| crystal | system | theory | remark | result |
|---|---|---|---|---|
| HBr-adsorbed GaAs(110) (surface density 6.7 HBr nm⁻², no preadsorbed species) | surface unit cell of 1.35 nm² | r²SCAN+rVV10 | a rebuilt layer, which a real surface needn't reach; from a provisional projection | initial-state average ICOHP of the back bonds to Ga left unbroken, for surface As that gains 1 added H neighbours -4.91 eV; ICOHP_avg,after of retained As–Ga back bonds for surface As coordinated by 1 added H -5.08 eV |
| the reaction CH3CH2OH* + O* → CH3CH2O* + OH* on Ru(0001) precovered with 9.8 O per nm² | 1.02 nm² cell | harmonic transition-state theory on rev-vdW-DF2 | this method missed its lab check on clean surfaces' barriers | lg(k_rev/s⁻¹) at 300 °C, site-normalised, unit coverages 12.1 |
| amorphous In-Ga-Zn oxide (In:Ga:Zn = 1:1:2) | O atom (bonded to 3 In and 1 Ga at 1.89 to 2.39 Å), defect-free, quenched sample 7 | LAK on r²SCAN geometries | such values missed their lab check; a learned potential made the glass | nuclear quadrupole coupling constant C_Q of ¹⁷O 2.02 MHz |
| the reaction Si3H8* → SiH3SiHSiH3* + H* on Ni-terminated δ-Ni2Si(100) (axes b < a < c) precovered with 5.7 Cl per nm² | 1.05 nm² cell | harmonic transition-state theory on RPBE//rev-vdW-DF2 | an adsorbed state may be short-lived; it may split as it lands | log10(k1/s⁻¹), forward step, T = 200 °C 5.4; log10(k1/s⁻¹), forward step, T = 300 °C 6.7; log10(k1/s⁻¹), forward step, T = 400 °C 7.5 |